DFT results

## Na2ZnBr4 [Pnma, #62], element: Br
r²SCAN, with a core hole results
mean Br 3d5/2 core-level binding energy from core-hole calculations: 66.95 eV
largest Br 3d5/2 core-level shift between any two sites: 0.11 eV